| Crystal | Symmetry | System | Theory | Remark | ²⁷Al Fermi contact coupling A_iso [MHz] | ²⁷Al anisotropic hyperfine constant b (A∥ = a + 2b) [MHz] |
|---|---|---|---|---|---|---|
| wurtzite AlN | P6_3mc | H_i–N_i complex, charge -1, spin 1/2, about Cs symmetry, nucleus: Al with 4 N at 1.78 to 1.89 Å, 3.33 Å from the atom with the most spin | HSE06 hybrid DFT | this charge is never the stable one; the isotropic part lacks core polarization | -4.29 | 1.94 |